BaCa2YPt (space group No. 123) / DFT (r2SCAN) / permittivity at 633 nm (ε1) -2.3 / permittivity at 633 nm (ε2) 12